Computed values

With DFT-LDA, we obtain for the (100) facet of YVGe (#129) (7.7 Å slab) (remark: doubtful: it includes the strain energy of another functional's geometry) a surface energy of 1.83 J/m2. Calculations on the (10-10) surface of PdNi5 (P-62m) (7.5 Å film) with SevenNet-0 (machine-learned potential) yield a surface energy of 2.09 J/m2.